Calculated properties

[optB88-vdW//rev-vdW-DF2] SiH3N(CH3)2 adsorbed on Si-terminated tetragonal WSi2(112) precovered with 4.0 N(CH3)2 per nm², 1.24 nm² cell (remark: the same calculation in rev-vdW-DF2 missed its lab check on clean surfaces): adsorption energy (negative if bound) = -0.52 eV
[DFT (r2SCAN)] rutile SnO2 (space group P42/mnm), Ni on Sn's site, net spin 3 μB at charge -1 and 2 μB at charge -2 (remark: the spin is unsure; such values missed their lab check): relaxation energy (charge -1, from the geometry of charge -2) = 0.60 eV, Huang Rhys factor (charge -1, from the geometry of charge -2) = 9.0, effective phonon energy (charge -1, along the -1/-2 configuration coordinate) = 59 meV, relaxation energy (charge -2, from the geometry of charge -1) = 0.60 eV, Huang Rhys factor (charge -2, from the geometry of charge -1) = 9.0, effective phonon energy (charge -2, along the -1/-2 configuration coordinate) = 59 meV
[PW6B95-D3(BJ)//ωB97X-D3(BJ)] gas-phase oxidative addition of CH₃CH₂I to CoH(PF₃)₃ to form CoH(C₂H₅)I(PF₃)₃ (remark: the same calculation in ωB97M-V missed its lab check on activation energies; backside and radical paths weren't searched): activation enthalpy at 298 K (from separated reactants, singlet path) = 33.3 kJ/mol
[rev-vdW-DF2] cyclo[CH(SiI)CHCHCHCH]/Mo₅Si₃(110) adsorption system (Si-terminated surface) (remark: a bond is so stretched that an adsorbate may be little more than its pieces): net Bader charge on the adsorbate = -1.70 e, work function change on adsorption (one adsorbate per 1.01 nm²) = -0.85 eV, highest harmonic wavenumber of the adsorbate = 3089 cm-1